Simulation summary

Crystal & Space group & Case & Theory & Remark & Result \\
\hline
Ga3PtRu & I4mm & - & r2SCAN & - & magnetic moment per atom 0.00 μB per atom \\
Ta15Ag2Li7O44 & R3 & - & r²SCANh & - & magnetic moment per atom 0.00 μB per atom \\
Ni16Ta6Ge7 (100) & Fm-3m & spin-unpolarized & r2SCAN & - & surface energy γ 2.24 J/m^2 \\
Ag2Ca5N4 & P4/ncc & - & r2SCAN & - & B0 68 GPa \\
Ti9Fe4Ir3Bi2 & P4mm & - & r2SCAN & the magnetic order is undecided & largest site-resolved magnetic moment 2.79 Bohr magnetons; magnetisation μ0M 0.20 T; magnitude of the spin polarization at the Fermi level 31 %; FM stabilisation energy against the most favourable competing order 3 meV per magnetic atom \\
ZnCuLiTe2 (10-13) & P3m1 & - & r2SCAN & - & surface energy γ 0.22 J/m^2 \\
OsRe7 & Fm-3m & - & r2SCAN & - & magnetic moment per atom 0.00 μB per atom \\
InAuSc2 & P4/mmm & - & r2SCAN & - & B0 89 GPa \\
ZnCu5Pd4 & R3m & - & r2SCAN & - & D_calc 10.31 g/cc; energy above the convex hull of competing phases 30 meV atom⁻¹; E_coh per atom 3.95 eV per atom; Fermi-level density of states 0.18 per eV per atom \\
Cr5Si2B6 & Amm2 & - & r2SCAN & - & largest site-resolved magnetic moment 1.36 Bohr magnetons; magnetisation μ0M 0.00 T; magnitude of the spin polarization at the Fermi level 0.00 %; FM stabilisation energy against the most favourable competing order -8 meV per magnetic atom \\
OsSiTe & Pmn21 & - & r²SCAN+rVV10 & - & shear modulus μ 110 GPa; Young modulus 267 GPa \\
B2 RuTi (211) & Pm-3m & - & r2SCAN & - & workfunction 3.65 eV \\
Sc2TiN3 & P4/nmm & - & r2SCAN & - & shear modulus μ 181 GPa; Young modulus 432 GPa \\
Ni2GaO4 & Fd-3m & - & r2SCAN & - & magnetic moment per atom 0.43 μB per atom \\
AlVSi30C32 & P-43m & - & r²SCAN+rVV10 & - & D_calc 3.26 g/cc; energy above the convex hull of competing phases 48 meV atom⁻¹; E_coh per atom 6.53 eV per atom \\
Sn6Ta12N5 & C2/m & spin-unpolarized & r2SCAN & - & volume 16.7 Å3/atom \\
Zn2Pd & Fddd & - & r2SCAN & - & volume 14.0 Å3/atom \\
Ac5Ni2Pd2In & Cmcm & - & r2SCAN & - & enthalpy of formation -0.47 eV per atom \\
Sr3TeO6 & P-1 & - & HSE06 & - & computed minimum vertical gap between the valence and conduction bands 5.22 eV; computed band gap with SOC 5.23 eV; D_calc 5.60 g/cc; energy above the convex hull of competing phases -173 meV atom⁻¹ \\
ordered MgGe0.5Si0.5N2 & Pc & - & r2SCAN & - & computed minimum vertical gap between the valence and conduction bands 4.27 eV \\
Al6Ag5O12 (11-20) & P-62m & - & r2SCAN & - & surface energy γ 1.03 J/m^2 \\
TiCd2O4 & Fd-3m & - & r2SCAN & - & D_calc 6.15 g/cc; energy above the convex hull of competing phases 50 meV atom⁻¹; E_coh per atom 4.71 eV per atom \\
TaNaCs2Te4 & P-1 & - & r²SCAN+rVV10 & - & enthalpy of formation -0.93 eV per atom \\
Mo6Li3Te8 & P1 & spin-unpolarized & r²SCAN+rVV10 & - & volume 23.2 Å3/atom \\
InBO3 & P-62c & - & r2SCAN & - & D_calc 5.12 g/cc; energy above the convex hull of competing phases 68 meV atom⁻¹; E_coh per atom 5.64 eV per atom \\
Nb29N49 & Cm & - & PBEsol & - & computed Eg 0.00 eV \\
Ti6FeN4 & Cmcm & - & r2SCAN & - & magnetic moment per atom 0.00 μB per atom \\
SnOs2Sc4Ba & P4mm & - & r²SCAN+rVV10 & - & enthalpy of formation -0.46 eV per atom \\
AlB31N32 & P-43m & - & r2SCAN & - & volume 6.0 Å3/atom \\
InZr3C2 & P63/mmc & - & r2SCAN & - & B0 147 GPa \\
TcNaO2 & R-3m & - & r2SCAN & - & B0 135 GPa \\
Li31CuC16N32 & I-42m & - & r2SCAN & - & volume 11.7 Å3/atom \\